crystal  symmetry  functional  result
Fe2GeLaSi  I4mm  r²SCAN  elastic constant (C11) 173 GPa; elastic constant (C12) 76.7 GPa; elastic constant (C13) 68.9 GPa; elastic constant (C33) 170 GPa; elastic constant (C44) 57.9 GPa; elastic constant (C66) 80.6 GPa
Cu2Pd3Ti2  C2/m  r²SCAN  elastic constant (C11) 285 GPa; elastic constant (C12) 138 GPa; elastic constant (C13) 118 GPa; elastic constant (C22) 225 GPa; elastic constant (C23) 172 GPa; elastic constant (C33) 219 GPa
SY2  P4/nmm  r²SCAN+rVV10  elastic constant (C11) 128 GPa; elastic constant (C12) 58.4 GPa; elastic constant (C13) 41.4 GPa; elastic constant (C33) 102 GPa; elastic constant (C44) 44.3 GPa; elastic constant (C66) 75.1 GPa
BiCaO6Sr2  P2_1/c  r²SCAN  elastic constant (C46) 0.2 GPa
Ta2PtSe2S4  C2/m  r²SCAN+rVV10  elastic constant (C44) 18.1 GPa; elastic constant (C55) 19.6 GPa; elastic constant (C66) 12.2 GPa; elastic constant (C15) 2.9 GPa; elastic constant (C25) 3.9 GPa; elastic constant (C35) 24.1 GPa
Rh2IrSn4  C2/m  r²SCAN  elastic constant (C46) 4.6 GPa
O'3-NaNiO2  C2/m  r²SCAN+U  elastic constant (C11) 215 GPa; elastic constant (C12) 74.7 GPa; elastic constant (C13) 59.9 GPa; elastic constant (C22) 326 GPa; elastic constant (C23) 69.9 GPa; elastic constant (C33) 215 GPa
Zr4FeCo  I422  r²SCAN  elastic constant (C11) 151 GPa; elastic constant (C12) 120 GPa; elastic constant (C13) 67.2 GPa; elastic constant (C33) 184 GPa; elastic constant (C44) 30.2 GPa; elastic constant (C66) 37.0 GPa
AsPd6  P4/mmm  r²SCAN  elastic constant (C11) 216 GPa; elastic constant (C12) 150 GPa; elastic constant (C13) 141 GPa; elastic constant (C33) 222 GPa; elastic constant (C44) 58.2 GPa; elastic constant (C66) 73.3 GPa
CrF6Ti  P-1  r²SCAN+U  elastic constant (C24) -27.8 GPa; elastic constant (C25) -3.8 GPa; elastic constant (C26) 4.0 GPa; elastic constant (C34) 2.0 GPa; elastic constant (C35) 3.2 GPa; elastic constant (C36) 2.6 GPa
LiGa(BO3)(OH)·H2O  Cc  r²SCAN+rVV10  elastic constant (C11) 128 GPa; elastic constant (C12) 45.7 GPa; elastic constant (C13) 19.7 GPa; elastic constant (C22) 135 GPa; elastic constant (C23) 20.3 GPa; elastic constant (C33) 29.0 GPa
Zr2Ta3Mo  R-3m  r²SCAN  elastic constant (C11) 234 GPa; elastic constant (C12) 126 GPa; elastic constant (C13) 130 GPa; elastic constant (C33) 274 GPa; elastic constant (C44) 44.3 GPa; elastic constant (C14) 8.2 GPa
BiF7Pt  P2_1/c  r²SCAN  elastic constant (C44) 43.0 GPa; elastic constant (C55) 40.6 GPa; elastic constant (C66) 27.8 GPa; elastic constant (C15) 18.6 GPa; elastic constant (C25) -13.4 GPa; elastic constant (C35) -1.6 GPa
ZrFe2Si2  I4/mmm  r²SCAN  elastic constant (C11) 223 GPa; elastic constant (C12) 156 GPa; elastic constant (C13) 100 GPa; elastic constant (C33) 287 GPa; elastic constant (C44) 99.0 GPa; elastic constant (C66) 133 GPa
Ga4Ir2Sc3  C2/m  r²SCAN  elastic constant (C44) 48.2 GPa; elastic constant (C55) 79.5 GPa; elastic constant (C66) 59.5 GPa; elastic constant (C15) -22.2 GPa; elastic constant (C25) -34.7 GPa; elastic constant (C35) -5.7 GPa
I6K2O18Zr  R-3  r²SCAN  elastic constant (C11) 63.1 GPa; elastic constant (C12) 15.7 GPa; elastic constant (C13) 8.7 GPa; elastic constant (C33) 52.8 GPa; elastic constant (C44) 21.0 GPa; elastic constant (C14) -0.4 GPa